1. hexagonal CaKSb (space group P6_3/mmc, #194): mBEEF atomic volume 32.8 Å³ per atom
2. KGaTe2 (space group I4/mcm): DFT-LDA atomic volume 29.2 Å³ per atom